Simulation summary

When F_O-V_O in quartz (silica) (space group P3221) (net spin moment: 0 μB for charge +3, 1 μB for charge +2, metastable defect configuration for charge +2) is calculated with DD-r²SCAN (remark: one charge is never the lowest (negative U); the pair isn't bound at some charges; an unsure charge correction; such values missed their lab check), the vertical photoionization energy (electron release from charge +2) is 8.18 eV and the vertical emission energy if radiative (hole capture at charge +2) is 2.40 eV.